Simulation summary

Task: estimate the LAK on r²SCAN geometries result for an O atom (bonded to 1 Ga and 3 Zn; 3.09 Å from the defect) at an O vacancy (charge +2; the missing O was bonded to 1 In, 1 Ga and 1 Zn; nearest metals In at 2.2 Å, Zn at 2.7 Å, Ga at 2.8 Å, Zn at 3.0 Å and Zn at 3.2 Å) in low-density a-InGaZnO$_4$ model with ρ = 5.24 g·cm⁻³ (remark: such values missed their lab check; a learned potential made the glass).
Answer: nuclear quadrupole coupling constant C_Q of ¹⁷O 1.82 MHz